DFT results

Calculations on O at a (112̄1)[11̄00] STGB in hcp Ru (interstitial occupancy, solute areal density of 2.39×10¹⁴ cm⁻²) with r2SCAN meta-GGA yield a shortest O–Ru interatomic distance of 1.92 Å, a net atomic charge of the O solute from Bader analysis of -1.00 e and a grain boundary expansion relative to the clean boundary, measured along the boundary normal of 0.15 Å.